Computed values

According to rev-vdW-DF2, an ordered monolayer of the thiol C2H6S (R-SH → RS* + ½ H2, R = ethyl) on bare Cu(100) (3.94 molecules per nm², 1 per cell) (remark: this kind of calculation missed its lab check; without the metal adatoms that real thiolates bind) has a z_max(molecules) − z_max(uncoated surface), excluding H atoms of 3.4 Å.